Calculated properties

Calculations on Ba2SbTe2F3 (Aem2) with HSE06 with spin-orbit coupling yield a spin splitting at the conduction edge in HSE06 of 157 meV, a share of the conduction edge's spins on one axis in HSE06 of 100 % and an overall share of the conduction edge's spins on one axis in HSE06 of 100 %.
With HSE06 with spin-orbit coupling, we obtain for RbZn2AsTe (I4mm) a spin splitting at the conduction edge in HSE06 of 0.000 meV, a band gap with spin-orbit coupling in HSE06 of 1.41 eV, a spin splitting at the valence edge in HSE06 of 0.000 meV, a split-off energy of the valence edge in HSE06 of 0.592 eV, a Rashba coefficient of the conduction edge in HSE06 of 0.01 eV Å and a Rashba coefficient of the valence edge in HSE06 of 0.02 eV Å.
With HSE06 with spin-orbit coupling, we obtain for orthorhombic LiNH3I (Cmc21, #36) a spin splitting at the conduction edge in HSE06 of 0.000 meV, a band gap with spin-orbit coupling in HSE06 of 4.91 eV, a share of the valence edge's spins on one axis in HSE06 of 100 %, a spin splitting at the valence edge in HSE06 of 2 meV, a Rashba coefficient of the conduction edge in HSE06 of 0.01 eV Å and a Rashba coefficient of the valence edge in HSE06 of 0.11 eV Å.
With HSE06 with spin-orbit coupling, we obtain for orthorhombic cesium bismuth fluoride (CsBiF4) (Pnma, #62) a spin splitting at the conduction edge in HSE06 of 0.000 meV, a band gap with spin-orbit coupling in HSE06 of 5.43 eV, a spin splitting at the valence edge in HSE06 of 0.000 meV, a Rashba coefficient of the conduction edge in HSE06 of 0.00 eV Å, a Rashba coefficient of the valence edge in HSE06 of 0.00 eV Å and an excess of the least direct gap over the band gap with spin-orbit coupling in HSE06 of 0.14 eV.
Calculations on monoclinic Zn2PbPI3 (Pm, #6) with HSE06 with spin-orbit coupling yield a spin splitting at the conduction edge in HSE06 of 361 meV, a band gap with spin-orbit coupling in HSE06 of 1.81 eV, a share of the valence edge's spins on one axis in HSE06 of 96 %, a spin splitting at the valence edge in HSE06 of 208 meV, a Rashba coefficient of the valence edge in HSE06 of 1.45 eV Å and an excess of the least direct gap over the band gap with spin-orbit coupling in HSE06 of 0.49 eV.
With HSE06 with spin-orbit coupling, we obtain for monoclinic ZrICl3 (Pc, #7) a spin splitting at the conduction edge in HSE06 of 1 meV, a band gap with spin-orbit coupling in HSE06 of 3.04 eV, a spin splitting at the valence edge in HSE06 of 222 meV, a linear coefficient of the conduction edge's spin splitting in HSE06 of 0.04 eV Å, an excess of the least direct gap over the band gap with spin-orbit coupling in HSE06 of 0.06 eV and a valley splitting of the valence edge in HSE06 of 222 meV.